Simulation summary

We ran r2SCAN+rVV10 on the reaction O-H* + O-AlMe2* → (O)2AlMe* + CH4 (later ligand exchange; following O-H* + AlMe3 → O-AlMe2* + CH4; the grafted Al is bonded to one O and one OH of the surface) on hydroxylated m-HfO2(-111) with 2.3 terminal and 2.3 bridging OH per nm² (1.31 nm² surface cell) and found that its saddle-point distance R(H···C) of the bond formed in the reaction is 1.43 Å, its TS bond length of the scissile O-H bond is 1.26 Å, its TS bond length of the scissile Al-C bond is 2.12 Å and its lower bound on the magnitude of the TS imaginary frequency is 1337 1/cm.